With r²SCAN, we obtain for SrAg$_{3}$F$_{12}$ in R$\bar{3}$c a ⟨V$_{Bader}$⟩(Ag) of 14.2 Å³, a ⟨V$_{Bader}$⟩(Sr) of 16.4 Å³ and a ⟨V$_{Bader}$⟩(F) of 13.2 Å³.
Calculations on Tl$_{2}$Mg(CO$_{3}$)$_{2}$ in R$\bar{3}$ with r2SCAN+rVV10 shifted to the HSE06 gap yield a n$_{∞}$ of 1.94, an electronic dielectric constant of 3.76, a RI at 589 nm of 2.00, a long-wavelength birefringence of 0.180, a 589 nm birefringence of 0.203 and a ν$_{d}$ of 21.
With HSE, we obtain for C$_{12}$H$_{13}$N$_{3}$O$_{3}$ in P$\bar{1}$ a theoretical E$_{g}$ (direct) of 2.35 eV and a theoretical energy gap including spin-orbit interaction of 2.30 eV.
Calculations on Cs$_{4}$ZnH$_{6}$ in Cm with r2SCAN+rVV10 yield an energy spacing of the two uppermost valence bands of 0.18 eV.
With r²SCAN, we obtain for Ba2CaRe2N6 in C2/m a number of 5p electrons per barium atom in filled states of 6.0, a centre of gravity of the occupied Ba 5p states with respect to the top of the valence band of -11.68 eV, a number of 5d electrons per rhenium atom in filled states of 4.7, a centre of gravity of the occupied Re 5d states with respect to the top of the valence band of -3.57 eV, a number of 2p electrons per nitrogen atom in filled states of 4.2 and a centre of gravity of the occupied N 2p states with respect to the top of the valence band of -1.98 eV.
Calculations on Sc$_{2}$ZrSe in Cmcm with r²SCAN yield an average Sc Bader charge of 1.11 e, an average Zr Bader charge of -0.52 e and an average Se Bader charge of -1.71 e.
Calculations on Yb(NH$_{2}$)$_{2}$ in I4$_{1}$/amd with r²SCAN yield a theoretical density of 4.97 g/cc.
Calculations on CdUBr$_{6}$ in C2/m with r2SCAN+rVV10 shifted to the HSE06 gap yield a n$_{∞}$ of 1.87, an electronic dielectric constant of 3.51, a RI at 589 nm of 1.92, a long-wavelength birefringence of 0.067, a 589 nm birefringence of 0.072 and a ν$_{d}$ of 28.
With r2SCAN+rVV10, we obtain for TlGeI2Br in I4cm a minimum Ge–Br interatomic distance of 2.49 angstrom, a minimum Ge–I interatomic distance of 2.95 angstrom and a minimum Tl–I interatomic distance of 3.55 angstrom.
With r²SCAN, we obtain for Zr$_{3}$TiAl$_{8}$ in R3m a shortest Al–Al distance of 2.61 angstrom, a minimum Zr–Al interatomic distance of 3.05 angstrom and a minimum Ti–Al interatomic distance of 3.07 angstrom.
With r²SCAN, we obtain for Ti$_{2}$PdAu$_{2}$ in Cmcm a Ti spin moment magnitude (with SOC) of 0.74 μB.
Calculations on V$_{2}$CSe$_{2}$ in R$\bar{3}$m with r2SCAN+rVV10 yield a minimum V–C interatomic distance of 2.09 angstrom and a minimum V–Se interatomic distance of 2.49 angstrom.